DFT results

Within r2SCAN meta-GGA, tetragonal Ge1 Nb9 Ni4 [I4/mcm, No. 140] is found to have a shear modulus of 97.5 GPa, a Young's modulus of 251 GPa, a Poisson ratio of 0.29, a density of 8.73 g/cm³, a hydrostatic bulk modulus of 198 GPa and a universal anisotropy index of 0.11. Within r2SCAN+rVV10, C9H10NO12Tb [P-1] is found to have a shear modulus of 12.8 GPa, a Young's modulus of 33.4 GPa, a Poisson ratio of 0.31, a density of 2.49 g/cm³, a hydrostatic bulk modulus of 24.5 GPa and a universal anisotropy index of 3.8. BaLa8Ir4 [C2/m] was studied in r2SCAN meta-GGA, where its shear modulus equals 10.4 GPa, its Young's modulus equals 28.2 GPa, its Poisson ratio equals 0.35, its density equals 7.15 g/cm³, its hydrostatic bulk modulus equals 30.5 GPa and its universal anisotropy index equals 3.8. Within r2SCAN meta-GGA, trigonal I1 O6 Pb1 Y1 [P-31c, No. 163] is found to have a shear modulus of 37.6 GPa, a Young's modulus of 98.4 GPa, a Poisson ratio of 0.31, a density of 6.20 g/cm³, a hydrostatic bulk modulus of 73.1 GPa and a universal anisotropy index of 1.1.